First-principles data

DFT-PBEsol predicts that Sc3FeIn (No. 221) has a density of states within about 0.2 eV of the Fermi energy of 0.862 states/eV per atom.

SCAN predicts that α-NbPd3 has a density of states within about 0.2 eV of the Fermi energy of 0.430 states/eV per atom and a mean Fermi velocity ⟨vF⟩ of 4.844 10⁵ m/s.

hybrid DFT (HSE06) predicts that CoTi2Te4 (No. 12) has a density of states within about 0.2 eV of the Fermi energy of 0.536 states/eV per atom.

DFT (LDA) gives PtTaF6 (No. 12) a density of states within about 0.2 eV of the Fermi energy of 0.488 states/eV per atom.

DFT-PBEsol predicts that CoPt3GeSi3 (No. 6) ((010) biaxial strain, ε∥ = -2.4%, ε⊥ = 0) has a density of states within about 0.2 eV of the Fermi energy of 0.250 states/eV per atom, a strain energy of 23.64 meV atom⁻¹ and a mean in-plane stress (negative in compression) of -11.62 GPa.

DFT (r2SCAN) gives ordered NbGa0.75Al0.25 (No. 25) a density of states within about 0.2 eV of the Fermi energy of 0.261 states/eV per atom, a shear modulus (VRH average) of 78.75 GPa, a Young's modulus (Voigt–Reuss–Hill average) of 203.7 GPa, a νH of 0.293, a longitudinal wave velocity of the polycrystalline aggregate of 5.940 km s⁻¹ and a transverse sound velocity vt of the polycrystalline aggregate of 3.213 km s⁻¹.

DFT-PBEsol gives ordered Al0.5Ga0.5 (No. 166) a density of states within about 0.2 eV of the Fermi energy of 0.402 states/eV per atom, a mean Fermi velocity ⟨vF⟩ of 14.22 10⁵ m/s and a ΔE relative to Amm2 of -31.31 meV atom⁻¹.

DFT-PBEsol predicts that α-Sr2VO4 (I4/mmm) has a density of states within about 0.2 eV of the Fermi energy of 0.333 states/eV per atom, a degree of spin polarisation around EF of 83.35 % and a largest single-site spin moment (m_max) of 0.708 μ_B.